[r²SCAN] Nb2Ni3 [C2/m]: volume = 13.4 Å³ per atom
[GGA-PBEsol] Ag2BaCaF2STe [Imm2]: volume = 20.3 Å³ per atom
[PET-OMat-S (machine-learned potential)] CuPY [P-6m2]: volume = 17.6 Å³ per atom
[MACE-MPA-0 (machine-learned potential)] Cd2HgMg2S5 [Cm]: volume = 25.1 Å³ per atom
[GGA-PBEsol] RhTa3Zr5 [Imm2]: volume = 19.3 Å³ per atom
[MACE-MPA-0 (machine-learned potential)] lanthanum yttriate (LaYO3) [R-3]: volume = 16.4 Å³ per atom
[r2SCAN+D3(BJ)-ATM] FO3SeY [P2_1/m]: volume = 16.6 Å³ per atom
[HSE] Ag3Se4Sn [Fmm2]: volume = 27.4 Å³ per atom
[GGA-PBEsol] Sc3Se [Cmcm]: volume = 20.5 Å³ per atom
[MACE-MPA-0 (machine-learned potential)] Ag2MgSrZn2 [P-3m1]: volume = 22.3 Å³ per atom
[DFT-LDA] AgCo2Nb4 [Cmmm]: volume = 14.9 Å³ per atom
[GGA-PBEsol] Ti4GaC2As [P-6m2]: volume = 13.1 Å³ per atom
[PET-MAD-S 1.6 (machine-learned potential)] S2Se3TeZn6 [P1]: volume = 22.5 Å³ per atom
[HSE] CdZn2HgSe4 [I-4]: volume = 26.0 Å³ per atom
[r²SCAN] Ba2AlSiP [P21/m]: volume = 32.7 Å³ per atom
[SevenNet-0 (machine-learned potential)] sodium aurate (NaAuO2) [Cmcm]: volume = 15.9 Å³ per atom